Computed values

HSE06 on r2SCAN geometries gives an ordered alloy with scandium at a site fraction x = 1/4 on the aluminum sublattice of AlN (aluminium nitride) (space group P63mc) (wurtzite-derived Al3ScN4 cell in P3m1, no net charge, (0001) planes fully occupied by scandium, shear loading along [-12-10] on (10-10), relaxed so that only the applied shear stress remains) (remark: on a coarse k-mesh that may miss the band edges) an energy gap E_g at the strain where the r2SCAN stress is largest (top of the filled states to bottom of the empty states, vanishing if the solute adds free electrons or holes) of 4.37 eV.